| formula | system | theory | remark | average bond distance in metal layer 1 counting inward from the surface (mean of top and bottom) [angstrom] | average bond distance in metal layer 2 counting inward from the surface (mean of top and bottom) [angstrom] | average bond distance in metal layer 3 counting inward from the surface (mean of top and bottom) [angstrom] |
|---|---|---|---|---|---|---|
| a free-standing (111) film of 5 cation layers cut from monoclinic (P21/c) ZrO2 | at +3% biaxial strain, bare | r²SCAN+rVV10 | not checked against measurements | 2.110 | 2.156 | 2.155 |